| compound | symmetry | system | theory | remark | result |
|---|---|---|---|---|---|
| In6Al2P7Sb | R3m | Ru_{In} (site 2 of 6), 1 out of 18 | DFT-PBEsol | - | M_tot per cell 1 μ_B; highest spin moment of any atom 0.345 μ_B |
| Ag2CdSiS4 | Pmn21 | Sb_{Si}, 1 out of 4 | DFT-r2SCAN | - | M_tot per cell 1 μ_B; highest spin moment of any atom 0.227 μ_B |
| RuGaF6 | R-3 | neutral Ga_{Ru}, cell size N_atoms = 32 | DFT-PBEsol | - | M_tot per cell 3 μ_B; highest spin moment of any atom 0.692 μ_B |
| ZrP2O6F2 | - | neutral F vacancy in a sheet, 33-atom cell | TASK | - | M_tot per cell 1 μ_B; highest spin moment of any atom 0.308 μ_B |
| rock-salt GaN | Fm-3m | Cr substituting for Ga, 1 in 27 | AM05 | - | M_tot per cell 3 μ_B; highest spin moment of any atom 2.825 μ_B |
| NiAs-type MgSe | P63/mmc | neutral v_{Mg}, cell size N_atoms = 36 | DFT-PBEsol | doubtful: the moment doesn't fit the electron count, so bands are partly filled on this k-mesh | M_tot per cell 0.773 μ_B; highest spin moment of any atom 0.082 μ_B |
| demicheleite-(Cl) (BiSCl) | - | Mg_{Bi}, dopant: Mg, 25% | r²SCAN+rVV10 | - | M_tot per cell 1 μ_B; highest spin moment of any atom 0.399 μ_B |
| CsBr3 | Pnma | Se substituting for Br (4-fold site), 1 in 24 | DFT-r2SCAN | - | M_tot per cell 1 μ_B; highest spin moment of any atom 0.390 μ_B |
| Ba3In2O5Cl2 | I4/mmm | S_{Cl}, 1 out of 4 | rev-vdW-DF2 | doubtful: the moment doesn't fit the electron count, so bands are partly filled on this k-mesh | M_tot per cell 0.751 μ_B; highest spin moment of any atom 0.259 μ_B |
| LiAuS2 | C2/m | P_{S}, dopant: P, 5.56% | DFT-PBEsol | doubtful: the moment doesn't fit the electron count, so bands are partly filled on this k-mesh | M_tot per cell 0.667 μ_B; highest spin moment of any atom 0.169 μ_B |
| NaLiTe | Pnma | Br_{Te}, 1 out of 8 | r²SCANh | doubtful | M_tot per cell 0.500 μ_B; highest spin moment of any atom 0.009 μ_B |
| Ba3W2O9 | R-3c | Ga substituting for W, 1 in 4 | r²SCAN+rVV10 | - | M_tot per cell 3 μ_B; highest spin moment of any atom 0.617 μ_B |
| Ruddlesden-Popper Ba2SnO4 | I4/mmm | Na_{Sn}, 1 out of 5 | v2-sregTM | - | M_tot per cell 3.001 μ_B |
| Ca2Al2O5 | Ima2 | Co_{Ca}, 1 out of 8 | DFT-PBEsol | - | M_tot per cell 3 μ_B; highest spin moment of any atom 2.510 μ_B |
| scheelite-type ScVO4 | - | Lu_{V}, 1 out of 8 | DFT-PBEsol | - | M_tot per cell 2 μ_B; highest spin moment of any atom 0.258 μ_B |
| SrBiO3 | R3 | neutral v_{Sr} (site 1 of 2), cell size N_atoms = 30 | DFT-PBEsol | doubtful | M_tot per cell 0.251 μ_B; highest spin moment of any atom 0.042 μ_B |
| Ca2CoWO6 | P21/c | neutral O vacancy (site 1 of 3), 40-atom cell | DFT-HSE06 | - | M_tot per cell 10 μ_B; highest spin moment of any atom 2.663 μ_B |
| La3TaO7 | P-1 | N_{O} (site 6 of 7), 1 out of 28 | DFT-r2SCAN | - | M_tot per cell 1 μ_B |
| Ga5AlAs3Sb3 | Pm | Fe_{Ga} (site 3 of 5), 1 out of 10 | r²SCAN0 | doubtful: a missing or small moment may come from starting with too little spin, or none | M_tot per cell 3 μ_B; highest spin moment of any atom 3.268 μ_B |
| orthorhombic CuGeO3 | Pmma | Co substituting for Cu, 1 in 6 | r²SCAN+rVV10 | not the ground state; doubtful | M_tot per cell 8 μ_B; highest spin moment of any atom 2.606 μ_B |
| BaCuCrTe3 | P21/m | neutral Te_{i}, cell size N_atoms = 24 | DFT-PBEsol | - | M_tot per cell 12 μ_B; highest spin moment of any atom 3.073 μ_B |
| In6WO12 | R-3 | N_{O} (4-fold site), dopant: N, 8.33% | DFT-r2SCAN | - | M_tot per cell 1 μ_B |
| grossite (CaAl4O7) | - | Hf_{Ca}, 1 out of 4 | OFR2 | doubtful: the moment doesn't fit the electron count, so bands are partly filled on this k-mesh | M_tot per cell 0.889 μ_B; highest spin moment of any atom 0.618 μ_B |
| epsilon-InSe | - | Bi_{Se} (site 1 of 2), 1 out of 16 | DFT-HSE06 | doubtful | M_tot per cell 0.500 μ_B; highest spin moment of any atom 0.171 μ_B |